Relaxed structures from a DFT study of a free-standing (110) film of 2 cation layers cut from tetragonal (P42/nmc) ZrO2; indexed on a 3.6 × 3.6 × 5.2 Å cell, with 2 × (O replaced by 2 F) on each face per 26 Å² cell

They can include metastable forms, forms that only their symmetry keeps from distorting, and reference structures, such as a clean host or a free molecule. Many lattices were held, and may come from another functional. Learned potentials proposed many of the starting structures, and made any amorphous part.

A film (8 F, 4 O and 4 Zr atoms), relaxed in r2SCAN+rVV10:
16
Lattice="5.0837 0 0 0 5.2038 0 0 0 19" pbc="T T F"
F 0.929 0.975 6.979
F 3.471 1.601 6.98
F 1.332 3.694 7.29
F 3.874 4.084 7.291
Zr 2.423 0.126 8.148
Zr 4.965 2.45 8.148
O 4.18 0.731 9.2
O 1.638 1.842 9.201
O 4.18 3.333 9.799
O 1.637 4.444 9.798
Zr 2.423 2.728 10.852
Zr 4.964 5.051 10.851
F 1.331 1.092 11.708
F 3.873 1.481 11.709
F 0.929 3.576 12.02
F 3.471 4.202 12.021
